DFT results

hybrid DFT (HSE06) run on CsZn4BiAs2 [P4/mmm], under an applied pressure of 1.5 GPa (remark: doubtful) finished: calculated smallest direct gap = 0.229 eV
vdW-DF-C09 run on RbLaS2 [R3m], using the CsLaS2 cell parameters finished: calculated smallest direct gap = 2.727 eV
DFT (PBEsol) run on Ag2PtCu2Al3 [Cmm2] finished: bulk modulus = 135 GPa
hybrid DFT (HSE06) run on PdLiIn2 [Fm-3m] finished: density of states within about 0.2 eV of the Fermi level = 0.211 states/eV per atom, mean Fermi velocity = 12.87 10⁵ m/s
DFT (r2SCAN) run on Hg2Zn4TeSSe4 [C2], +2.4% shear strain between [100] and [010] finished: lowest optical phonon at the zone centre (negative if imaginary) = 20.81 cm⁻¹
DFT (r2SCAN) run on InAl2GaBAs5 [Cm], ε_biax = +2% in the (001) plane finished: calculated smallest direct gap = 0.884 eV
HSE06+BSE run on BeGeN2 [I-42d], +1.6% biaxial strain in the (001) plane finished: refractive index at 589 nm with excitons = 2.341
DFT-LDA run on C15 NbCr2 finished: density of states within about 0.2 eV of the Fermi level = 1.205 states/eV per atom
DFT (PBEsol) run on Ta2Pd [Fmmm] finished: density of states within about 0.2 eV of the Fermi level = 0.751 states/eV per atom, mean Fermi velocity = 4.629 10⁵ m/s, shear modulus (Hill average) = 67.07 GPa, Young's modulus (Hill average) = 182.6 GPa, Poisson's ratio (Hill average) = 0.361, longitudinal speed of sound in a polycrystal = 4.425 km/s
DFT (r2SCAN) run on Li2BaMg2Si2 [R-3m] finished: density of states within about 0.2 eV of the Fermi level = 0.070 states/eV per atom
r2SCAN+rVV10 run on KAg2VO4 [I-42m] (remark: doubtful: it relaxed to a cell whose proportions differ from the given one's by over 8%) finished: energy of formation = -1.66 eV per atom
DFT (PBEsol) run on NiPtB2 [I-4m2], under an applied pressure of 4.5 GPa finished: density of states within about 0.2 eV of the Fermi level = 0.138 states/eV per atom